Calculated properties

## ZnO, Ru-for-Zn substitution (Ru$_\text{Zn}$), charge 0, spin 2, about Cs symmetry, nucleus: Ru with 4 O at 2.08 to 2.21 Å, part of the defect and with the most spin
hybrid DFT (HSE06) results
remark: transition-metal guests' couplings missed their lab check; the orbital term is left out, and may be large
isotropic ¹⁰¹Ru hyperfine coupling a: 76.9 MHz
axial ¹⁰¹Ru hyperfine coupling b (A∥ = a + 2b): -9.50 MHz

## α-Al$_{2}$O$_{3}$ (R$\bar{3}$c), interstitial Ru atom (Ru$_\text{i}$), charge +1, spin 1/2, about Ci symmetry, nucleus: Ru with 6 O at 2.08 to 2.23 Å and 2 Al at 2.23 to 2.24 Å, part of the defect and with the most spin
r²SCAN on HSE06 geometries results
remark: transition-metal guests' couplings missed their lab check; the orbital term is left out, and may be large
isotropic ¹⁰¹Ru hyperfine coupling a: 57.1 MHz
axial ¹⁰¹Ru hyperfine coupling b (A∥ = a + 2b): -31.8 MHz